Calculated properties

| compound | symmetry | theory | remark | net spin moment [Bohr magnetons per atom] | experiment |
|---|---|---|---|---|---|
| Ba2Fe2Al2H13 | P3m1 | r²SCAN | the magnetic order is undecided | 0.1 | - |
| MnFe2O4 | Imma | HSE | - | 0.7 | MnFe2O4 (spinel, Fd-3m): saturation moment per atom = 0.641 μB (polycrystal, 4.2 K, quenched from 1150 C) |
| KLi2Sb | Fm-3m | GGA-PBE | - | 0.0 | - |
| CsRbKP | P-3m1 | r²SCAN | - | 0.0 | - |
| Sc4CuAg3 | Im-3m | GGA-PBE | - | 0.0 | - |
| Sn | Cmmm | r²SCAN | - | 0.0 | - |
| LaRh2Cu3 | P6/mmm | r²SCAN | - | 0.0 | - |
| V5SnC3 | Pmn21 | GGA-PBE | - | 0.0 | - |